First-principles data

A surface Hf atom (bonded to 5 O and N, and to F of the adsorbate; 1.2 Å below the adsorbate-free surface's top heavy atom) beside intact adsorbed MoF6 on aminated monoclinic HfO<sub>2</sub>(001) (bridging NH<sub>2</sub>: 3.8 nm⁻², bridging OH: 3.8 nm⁻²) (θ = 0.95 nm⁻²) was studied in r2SCAN ΔSCF on r2SCAN+rVV10 geometries (remark: its lab check passed, but had no case like this; the surface is metastable, as it has a lower form; its calibration, in a metal, may not carry over; at best metastable, as a reacted form is lower; less sure for a transition metal in a compound), where its E<sub>B</sub>(Hf 4f7/2) (adsorbate-free surface E<sub>vac</sub> = 0, calibrated to one experimental line) equals 20.67 eV.